First-principles data

At the r2SCAN+rVV10 level, NbWS$_{2}$TeSe [#6] (remark: doubtful: the cell and its end members may not have kept one structure) shows an energy of mixing from WNbS2Se2 and WNbS2Te2 in the R3m structure of -4.663 meV/atom.